BeCd3Te3S (R3m) / DFT (PBEsol) / electron band mass 0.12 m_0
Mg2SiS4 (P-3m1), ε_[11-20] = +2%, uniaxial / DFT (PBEsol) / electron band mass 0.32 m_0